We ran LDA on v_Pb^0 in 2H-PbI2 (P-3m1, trigonal) ((0001) biaxial strain ε = -3%, 27-atom cell, Pb-rich limit) (remark: doubtful: it includes the strain energy of another functional's geometry) and found that its formation energy is 3.28 eV.